Simulation summary

CsGdMo2O8 in P2/c, No. 13
functional: r2SCAN
average Bader volume of Cs: 37.0 Å^3
average Bader volume of Gd: 13.9 Å^3
average Bader volume of Mo: 10.1 Å^3
average Bader volume of O: 15.8 Å^3

La3Co2B2N3 in I4/mmm
functional: r2SCAN
average Bader volume of La: 19.0 Å^3
average Bader volume of Co: 11.9 Å^3
average Bader volume of B: 6.6 Å^3
average Bader volume of N: 15.1 Å^3

Sr2Zn6Sn3 in P-62m, No. 189
functional: r2SCAN
average Bader volume of Sr: 20.2 Å^3
average Bader volume of Zn: 19.7 Å^3
average Bader volume of Sn: 31.5 Å^3

Sr3In3Sn8 in Immm
functional: r2SCAN
average Bader volume of Sr: 22.1 Å^3
average Bader volume of In: 28.5 Å^3
average Bader volume of Sn: 33.8 Å^3

Au2Zn4Sn in P4_2/mnm, No. 136
functional: r2SCAN
average Bader volume of Au: 22.7 Å^3
average Bader volume of Zn: 14.1 Å^3
average Bader volume of Sn: 23.6 Å^3

ZnMn10N8 in C2/m
functional: r2SCAN
average Bader volume of Zn: 10.9 Å^3
average Bader volume of Mn: 10.0 Å^3
average Bader volume of N: 10.6 Å^3

GeSbTe in Pnna, No. 52
functional: r2SCAN+rVV10
average Bader volume of Ge: 22.1 Å^3
average Bader volume of Sb: 33.9 Å^3
average Bader volume of Te: 41.2 Å^3

Ba20As11 in P-1, No. 2
functional: r2SCAN+rVV10
average Bader volume of Ba: 35.9 Å^3
average Bader volume of As: 52.0 Å^3